{"formula": "Sb2S3", "sg": "P-1", "case": "(001) surface, ending in S over S and Sb, from the bulk band edges", "xc": "r²SCAN+rVV10", "CBM depth below vacuum [eV]": 3.6}
{"formula": "(105) Cu₂MgSiS₄ surface", "sg": "I-42m", "case": "S termination above Cu, Si, S and S, from the bulk band edges", "xc": "r2SCAN meta-GGA", "CBM depth below vacuum [eV]": 3.2}
{"formula": "(110) LiGe₂N₃ surface", "sg": "Cmc2₁", "case": "LiGeN termination above N, from the bulk band edges", "xc": "HSE06 hybrid DFT", "CBM depth below vacuum [eV]": 2.1}
{"formula": "(0001) K₂PbCr₂O₈ surface", "sg": "R-3m", "case": "K termination above 3 O, from the bulk band edges", "xc": "r2SCAN meta-GGA", "CBM depth below vacuum [eV]": 2.2}